Crystal, Symmetry, System, Theory, Remark, Result, experiment
CoGaB2O6, R-3, spins ferromagnetic, r2SCAN meta-GGA, -, highest spin magnetic moment among all atomic sites 3.073 μB, -
CaMn2P2, I4/mmm, "+1% equibiaxial strain in (001), other strain components zero", DFT-LDA, -, magnetic moment per atom 0.34 Bohr magnetons per atom, -
Pd5Cu4, I4/mmm, -, r2SCAN meta-GGA, -, unit-cell parameter a 8.106 Å; c-axis lattice parameter 3.700 Å; density ρ 10.74 g/cm3; mean distance to the closest neighbouring atom 2.636 Å; min. Pd–1NN distance 2.634 Å; maximum first-shell bond length around palladium 2.802 Å, -
CsBiH, C2/m, -, PET-MAD-S 1.6 (machine-learned potential), -, heat of formation -0.27 eV/atom, -
Ir2TeSeF2, P3m1, P3m1 order with 25% unlike pairs, rev-vdW-DF2, -, electronic density of states near the Fermi level (within about 0.4 eV) 0.710 states/eV per atom; ΔE relative to the P3m1 ordered structure (50% unlike pairs) 386.0 meV atom⁻¹, -
Co2Ga2Se5, P-3m1, external pressure of 3 GPa, rVV10, -, volume change -5.174 %, -
CoNiZnO4, Imma, lattice parameters set to CoPdZnO4 values, HSE06 hybrid DFT, -, magnetic moment per atom 0.14 Bohr magnetons per atom, -
Ru5Mn3, I4/mmm, -, DFT (PBEsol), not the ground state, volume 12.5 A^3/atom, -
Mn3Pt2PdNi6, Pmm2, -, DFT (PBEsol), -, heat of formation -0.15 eV/atom, -
Ba2HfTaO6, P4/mmm, (110) in-plane biaxial strain of -1%, LAK, -, electronic density of states near the Fermi level (within about 0.2 eV) 0.246 states/eV per atom, -
Mn3CuAl4, Pmmm, (001) in-plane biaxial strain of +2.4%, SevenNet-l3i5 (machine-learned potential), -, volume 13.1 A^3/atom, -
ScMnAsO, P4/nmm, spins parallel, SCAN+rVV10, -, highest spin magnetic moment among all atomic sites 2.202 μB, -
rock-salt ZnS, Fm-3m, -, TM, -, heat of formation -0.57 eV/atom, ZnS (phase not stated): formation enthalpy -206 kJ/mol (298 K)
C9H9ClO3, P2_1, -, rVV10, -, hole effective mass (harmonic mean over directions) 2.615 mₑ, -
BaCaZnBi2, Cmc21, -, r2SCAN meta-GGA, -, effective mass of electrons 0.26 mₑ, -
V8Au, I4/mmm, uniaxially strained by +1% along [001], r2SCAN meta-GGA, -, electronic density of states near the Fermi level (within about 0.2 eV) 0.954 states/eV per atom; strain energy per atom 0.730 meV atom⁻¹; tension-positive uniaxial stress 1.810 GPa, -
Pb2YNbO6, C2/m, (001) in-plane biaxial strain of +2.4%, r2SCAN meta-GGA, -, strain energy per atom 9.841 meV atom⁻¹; direction-averaged in-plane stress σ_ip (positive for tension) 4.572 GPa, -
wurtzite cadmium sulfide, -, +4.5% shear deformation between [0001] and [11-20], HSE06 hybrid DFT, -, mean distance to the closest neighbouring atom 2.547 Å; min. Cd–1NN distance 2.547 Å; maximum first-shell bond length around cadmium 2.557 Å, -
Sc2CuAl3, P3m1, on the lattice of Sc2CuGa3, DFT (PBEsol), -, incompressibility 104 GPa, -
TiSn2SSe5, P3m1, -, rev-vdW-DF2, -, heat of formation -0.62 eV/atom, -
BaTiSe3, I4/mcm, -, r2SCAN meta-GGA, -, density ρ 5.452 g/cm3; mean distance to the closest neighbouring atom 2.697 Å; unit-cell parameter a 6.998 Å; c-axis lattice parameter 10.50 Å; Ti-site bond length averaged over the 6 nearest neighbours 2.560 Å, -
zirconium triselenide (ZrSe3), P2_1/m, (001) in-plane biaxial strain of +1%, rev-vdW-DF2, -, 50th-percentile optical transition energy 3.478 eV; strain energy per atom 1.651 meV atom⁻¹; direction-averaged in-plane stress σ_ip (positive for tension) 1.157 GPa, -
Au4Ga3Bi3, P3m1, -, HISS, -, electronic density of states near the Fermi level (within about 0.2 eV) 0.323 states/eV per atom, -
Ba2IrO4, P2/m, -, SevenNet-0 (machine-learned potential), -, volume 19.9 A^3/atom, -